{"compound": "TiBiO3", "space_group": "Pm-3m", "method": "r2SCAN meta-GGA", "density of electronic states g(E) within roughly 0.2 eV on either side of the Fermi level [states/eV per atom]": 0.444, "spin polarization around the Fermi energy [%]": 14.20, "highest spin moment of any atom [Bohr magnetons]": 0.203}
{"compound": "chalcopyrite CdGeAs₂", "system": "+0.75% (001) biaxial strain", "method": "r2SCAN meta-GGA", "minimum optical phonon frequency ω_min at the Γ point (imaginary modes negative) [cm-1]": 46.99}
{"compound": "HfTa₂TiO₈", "space_group": "Cmmm, no. 65", "method": "SevenNet-l3i5 (machine-learned potential)", "volume [Å³/atom]": 12}
{"compound": "Li4Cl3Br", "space_group": "R-3m", "system": "at 2 GPa", "method": "r2SCAN+rVV10", "computed E_gap [eV]": 6.1}
{"compound": "CaIrS₂O", "space_group": "Cmcm, no. 63", "system": "pressure: 5 GPa", "method": "r2SCAN0", "computed E_gap [eV]": 0.0}
{"compound": "Cs2CuScI6", "space_group": "Fm-3m", "method": "WC", "electron effective mass [mₑ]": 0.49}
{"compound": "ordered Hf₀.₅Zr₀.₅Ge", "space_group": "P4/mmm, no. 123", "method": "DFT (PBE)", "Debye characteristic temperature from elastic data [K]": 290.9}
{"compound": "ordered InP₀.₅As₀.₅", "space_group": "P-4m2, no. 115", "system": "under uniaxial strain of +3% in the [100] direction, other dimensions fixed", "method": "DFT (PBE)", "computed E_gap [eV]": 0.0}
{"compound": "W₂HfSnSe₈", "space_group": "C2/m, no. 12", "system": "lattice fixed to that of W₂HfSnS₈", "method": "DFT (PBEsol)", "density of electronic states g(E) within roughly 0.4 eV on either side of the Fermi level [states/eV per atom]": 0.426}
{"compound": "hexagonal ZnTe", "space_group": "P6₃mc, no. 186", "method": "RPBE", "bulk modulus K [GPa]": 34, "experimental value": "ZnTe (F-43m): bulk modulus = 50 GPa"}
{"compound": "Mn2SiGe", "space_group": "P21", "method": "DFT (PBE)", "cell parameter a [Å]": 4.610, "b-axis lattice constant [Å]": 4.608, "c lattice constant [Å]": 4.614, "crystal density [g/cm3]": 7.137, "mean nearest-neighbour distance [Å]": 2.327, "β (conventional cell) [°]": 90.77}
{"compound": "PbZrO₃", "space_group": "P4mm, no. 99", "system": "+2% (001) biaxial strain", "method": "DFT (PBEsol)", "hole effective mass m_h* harmonically averaged over directions [mₑ]": 0.611, "average in-plane stress (tensile positive) [GPa]": 4.488}